First-principles data

Compound  System  Functional  Remark  Proportion of the conduction-band-edge state localised in layer 2 from the bottom [%]  Proportion of the conduction-band-edge state localised in layer 3 from the bottom [%]
stack of α-In2Se3-type Ga2Se3 (fourfold side up), α-In2Se3-type Ga2Se3 (fourfold side down) and α-In2Se3-type Ga2Se3 (fourfold side up) (bottom to top) in AcBbA BcCaB CbAaC stacking  stacking listed bottom to top, anions in uppercase  HSE06 on r²SCAN+rVV10 geometries  not checked against measurements  44  19
vertical heterostructure of bottom MoSe2 (AbA), middle WSe2 (BcB) and top MoSe2 (CaC) monolayers  stacking sequence read from the bottom up, capital letters denote anions, lattice-matched by strain  r²SCAN+rVV10  not checked against measurements  0.00  0.00
a 3-layer stack of MoSe2 in AbA BcB CaC stacking  sites lettered from the bottom, anions in capitals  r²SCAN+rVV10  not checked against measurements  47  16
a stack of MoS2, WS2 and WS2 (bottom to top) in AbA BaB CbC stacking  sites lettered from the bottom, anions in capitals, strained to a common lattice  HSE06 on r²SCAN+rVV10 geometries  not checked against measurements  0.00  0.00
3-layer stack of InSe in AbbA CaaC AbbA stacking  stacking listed bottom to top, anions in uppercase  r²SCAN+rVV10  not checked against measurements  39  31
3-layer stack of GaSe in AbbA CaaC AccA stacking  stacking listed bottom to top, anions in uppercase  HSE06 on r²SCAN+rVV10 geometries  not checked against measurements  41  30
a 3-layer stack of BN in Ab Ca Ac stacking  sites lettered from the bottom, anions in capitals  HSE06 on r²SCAN+rVV10 geometries  not checked against measurements  48  23
a 3-layer stack of H-MoTe2 in AbA BaB AbA stacking  sites lettered from the bottom, anions in capitals  HSE06 on r²SCAN+rVV10 geometries  not checked against measurements  50  25
a 3-layer stack of MoSi2N4 in AbBcBbA CaAbAaC AbBcBbA stacking  sites lettered from the bottom, anions in capitals  rev-vdW-DF2 with spin-orbit coupling  not checked against measurements  0.00  50